Within a collision-limit estimate on CCSD(T)//PBE0-D3(BJ), the gas-phase reaction GeMe3(O2CH) → GeMe3 + O2CH (remark: not checked against measurements; a large T1 diagnostic; the program warned about an electronic state) is found to have a log10 of an upper bound on the high-pressure rate constant in s⁻¹ (200 °C) of -30.7, a log10 of an upper bound on the high-pressure rate constant in s⁻¹ (300 °C) of -22.0 and a log10 of an upper bound on the high-pressure rate constant in s⁻¹ (400 °C) of -15.9.
the gas-phase reaction Fe(CO)4(PF3) → Fe(CO)3(PF3) + CO was studied in a collision-limit estimate on CCSD(T)//PBE0-D3(BJ) (remark: not checked against measurements), where its log10 of an upper bound on the high-pressure rate constant in s⁻¹ (200 °C) equals -0.6 and its log10 of an upper bound on the high-pressure rate constant in s⁻¹ (300 °C) equals 2.9.
the gas-phase reaction CoCp2 → CoCp + Cp was studied in a collision-limit estimate on CCSD(T)//PBE0-D3(BJ) (remark: not checked against measurements; a ground state's spin is unsure; a large T1 diagnostic; the program warned about an electronic state), where its log10 of an upper bound on the high-pressure rate constant in s⁻¹ (200 °C) equals -25.4, its log10 of an upper bound on the high-pressure rate constant in s⁻¹ (300 °C) equals -17.5 and its log10 of an upper bound on the high-pressure rate constant in s⁻¹ (400 °C) equals -11.9.
the gas-phase reaction [In(CF3)3]2 → 2 In(CF3)3 was studied in a collision-limit estimate on ωB97M-V//PBE0-D3(BJ) (remark: not checked against measurements), where its log10 of an upper bound on the high-pressure rate constant in s⁻¹ (200 °C) equals 10.6 and its log10 of an upper bound on the high-pressure rate constant in s⁻¹ (300 °C) equals 12.3.